r2SCAN+rVV10 predicts that BaSn₃(101̄0) (P6₃/mmc) has a work function of 2.63 eV.
DFT-r2SCAN gives LiFe7Co16Sn7P (F-43m) a net magnetic moment of 1.31 μB/atom.
DFT-r2SCAN predicts that realgar (As4S4) (P21/c) has a density-of-states mass of the electrons of 1.50 mₑ, a density-of-states mass of the holes of 1.87 mₑ, an electrons' least distance to the next band, among the states near their edge of 0.14 eV, an electron mass in the lightest direction of 0.57 mₑ, an electron mass in the heaviest direction of 2.15 mₑ and a distance from the electrons' edge to the other spin's of 0.00 eV.
DFT-r2SCAN predicts that CoMoN₂(101̄4) (P6₃/mmc) (remark: perhaps lowered by a distortion) has a surface energy of 2.53 J/m2.
DFT-r2SCAN gives the (102) surface of CaLaBiO2F4 (I4mm) a surface energy of 0.62 J/m2.
DFT-r2SCAN gives Mg₄Zn₃O₇ (Cmmm) a volume of 9.5 Å³/atom.
r2SCAN+rVV10 gives LaIr2 (Fd-3m) a formation energy of -0.77 eV/atom.
DFT-r2SCAN gives Cd₃In₂Sn₃O₁₂ (P2₁/m) a volume of 12.2 Å³/atom.
r2SCAN+rVV10 gives CdGe₁₁Se₁₂ (Pmc2₁) a shear modulus of 16 GPa and a Young's modulus of 40 GPa.
DFT-PBEsol gives LaCo₂Al₉(202̄1) (P6/mmm) (no spin) a work function of 4.29 eV.
DFT-r2SCAN gives Mn₂Cu(001) (C2/m) (slab: large) an adsorption energy of H by r2SCAN of -0.32 eV, an adsorption energy of Cl by r2SCAN of -1.52 eV and an adsorption energy of H less that of Cl by r2SCAN of 1.20 eV.
r2SCAN+rVV10 predicts that Ta3MoS8 (Cm) has a density of 6.47 g/cm³, an energy above competing phases of 7 meV/atom, a cohesive energy of 5.79 eV/atom and a states at Fermi level of 0.23 per eV per atom.
DFT-HSE06 predicts that K₇La₅H₂O₁₀ (C2/m) has a theoretical band gap of 3.97 eV.
DFT-r2SCAN predicts that VNiPt(010) (Cmcm) has a surface energy of 2.33 J/m2.
DFT-r2SCAN gives the (102) surface of Zn15Hf16RuO48 (P1) (remark: may be polar) a surface energy of 1.64 J/m2.
r2SCAN+rVV10 gives PdGe₂ (Pa3̄) a formation energy of -0.04 eV/atom.